Computed values

Formula  Space group  System  Functional  Result
NiPtGeSi  Pmc21  (010)-oriented surface, slab thickness = 11.9 Å  DFT (PBE)  mean distance to the nearest neighbour 2.371 Å; distance between the film's outermost nuclei 10.62 Å; shortest distance between two atoms 2.323 Å
hexagonal Ni3N  -  N_i^0, periodic cell with 24 atoms  DFT (r2SCAN)  density of states within about 0.4 eV of the Fermi level 0.554 states/eV per atom
PbCaTi2O6  I-42m  -  SevenNet-l3i5+D3(BJ) (machine-learned potential)  formation energy -2.8 eV per atom
intermetallic Ag3Cd  Pnnm  -  DFT (PBEsol)  volume 17 Å³ per atom